First-principles data

BaCd2(AsO4)2 [R-3, rhombohedral]
functional: r2SCAN
n-type DOS effective mass: 0.36 m_0
N_C (300 K): 5.4e+18 cm⁻³
splitting between the lowest and second-lowest conduction bands: 2.85 eV
effective mass of holes: 3.8 m_0
m_dh*: 7.2 m_0
valence-band effective DOS at 300 K: 4.9e+20 cm⁻³

In2GaCrO6 [R3, rhombohedral]
functional: r²SCAN+U
elastic constant C11: 352 GPa
elastic constant C12: 167 GPa
elastic constant C13: 122 GPa
elastic constant C33: 250 GPa
elastic constant C44: 85.7 GPa
elastic constant C14: 9.5 GPa

SrCaMg4Pt2 [Amm2, orthorhombic]
functional: r2SCAN
B_0: 47 GPa

Sr3AcV2O8 [C2, monoclinic]
functional: r²SCAN+U
electron effective mass along a direction 5° from [101]: 0.81 m_0
electron effective mass along a direction 4° from [10−1]: 1.0 m_0

YVSbO6 [Cc]
functional: r²SCAN+U
conduction-band effective mass along b: 2.2 m_0
electron m* (∥ a): 5.1 m_0

Ir5InAl4 [P4/mmm]
functional: r2SCAN
rigidity modulus: 112 GPa
Young's modulus: 289 GPa
Poisson's ratio ν: 0.29
mass density: 13.9 g/cm³
bulk modulus under hydrostatic loading: 233 GPa
Ranganathan–Ostoja-Starzewski anisotropy index: 0.10

Sc7Zr3 [C2/m, monoclinic]
functional: r2SCAN
d ln M/d ln V: 5.63
bulk modulus under hydrostatic loading: 62.0 GPa

Sr2CePuO6 [P21/c]
functional: r²SCAN+U
n(Pu 5f) per atom summed over filled states: 4.8
centre of gravity of the occupied Pu 5f states with respect to the top of the valence band: -1.24 eV
n(O 2p) per atom summed over filled states: 4.9
centre of gravity of the occupied O 2p states with respect to the top of the valence band: -2.52 eV